{"compound": "Mo2Ir5Pd", "space_group": "Amm2", "method": "DFT-r2SCAN", "bare intraband plasma frequency ħω_p [eV]": 4.21, "minimum unscreened plasma energy over polarizations [eV]": 3.63, "opaque-surface solar absorptance α_sol [%]": 35, "visible light transmittance of a 10 nm film [%]": 9, "hyperbolic window width [eV]": 0.00, "mean interband ε″ (800–2500 nm)": 61}